Simulation summary

When an isolated neutral Mo–Pb atom pair (lowest-energy electronic solution found, vs. two non-interacting atoms) is calculated with scalar-relativistic PBE0 (remark: not checked against measurements), the interatomic potential at 0.9 Å is 461.7 eV and the interatomic potential at 1 Å is 292.1 eV.
When a single N-for-O substitution in an amorphous oxide with cation composition In:Ga:Zn = 2:1:1 is calculated with hybrid DFT (HSE06) (remark: a learned potential made the glass; not checked against measurements, and a related check on crystals missed; a single hole may be bound too weakly), the std. dev. of the charge-state transition level ε(+1/0) over sites is 0.41 eV, the std. dev. of the charge-state transition level ε(0/-1) over sites is 0.37 eV, the standard deviation across defect sites of the +1/0 thermodynamic transition level measured from the valence band edge is 0.40 eV and the standard deviation across defect sites of the 0/-1 thermodynamic transition level measured from the valence band edge is 0.39 eV.